formula & space group & method & softest optical mode frequency at q = 0 (negative if unstable) [cm^-1] \\
\hline
cubic Mg2Pd & Fm-3m & rev-vdW-DF2 & 192.8 \\